Compound	Space group	System	Functional	Remark	Result
Mg3NF3	Pm-3m, cubic	(210) slab, top layer Mg2NF, then MgF2, from the bulk band edges	r²SCAN	-	electron affinity (EA) 0.71 eV
spinel CdRh2O4	-	(110) slab, top layer half a layer of Rh, then O	r²SCAN	-	shift of the outer Rh atoms toward the vacuum, relative to the slab midplane -0.25 Å
NiPtCl6	P-31c, trigonal	-	r2SCAN+U+rVV10	-	electron affinity of an isolated layer 5.32 eV; net moment μ_net of the free-standing layer 2 μB per formula unit; monolayer thickness excluding van der Waals radii 2.67 Å; strain ε of the layer when freed from the bulk 0.0 %; layer-to-layer distance in the crystal 5.67 Å; closest atomic contact between neighboring layers 3.60 Å
scheelite LuNbO4	I41/a, tetragonal	W-for-Nb substitution (W_{Nb})	r2SCAN with HSE06 band edges	further charges may be stable	unpaired-electron count n_unp at a net charge of +1 0.00; unpaired-electron count n_unp at a net charge of 0 1
ZrBe5	P6/mmm	(10-10) surface, ending in Be over 2 Be	r²SCAN	-	WF 4.67 eV
Ni3Pt	Pmmm, orthorhombic	(001) slab, top layer half a layer of Ni, then Pt	r²SCAN	-	WF 4.76 eV
CaGeO3 perovskite	Pnma	self-trapped hole	r²SCAN	-	polaron binding energy 0.39 eV; Et − Ev 1.33 eV; lattice distortion energy 0.94 eV; hopping energy barrier E_hop 0.15 eV
GdGa0.625V0.375O3	Pnma, orthorhombic	chemically disordered alloy	r2SCAN+U	-	E_f -3.10 eV/atom
galena (PbS)	-	F-for-S substitution (F_{S}), at the chemical potential limit most favorable to the defect	r2SCAN+rVV10 with HSE06 band edges	further charges may be stable	defect formation energy E^f for a mid-gap Fermi level 0.46 eV
SrLaSbTe	R3m	Tb on La's site, in the growth that favours it most	r2SCAN+rVV10 with HSE06 band edges	-	defect formation energy E^f for a mid-gap Fermi level 0.20 eV
Ti2OF5	I4/mmm	(112) surface, ending in half a plane of Ti2F2 over OF3	r²SCAN	-	shift of the outer F atoms toward the vacuum, relative to the slab midplane 0.76 Å; shift of the outer Ti atoms toward the vacuum, relative to the slab midplane -1.05 Å
anatase TiO2	I41/amd, tetragonal	Ti monovacancy next to the H interstitial (V_{Ti}–H_{i})	r²SCAN	the host may rearrange around v_Ti–H_i(+1)	(+/3−) defect level above the top of the valence band 0.99 eV